First-principles data

rev-vdW-DF2 run on CaF2-type CoSi2, Sb-on-Si substitution (Sb_Si), 1 in 16 finished: mean density of states in a window of roughly ±0.4 eV centred on EF = 0.322 states/eV per atom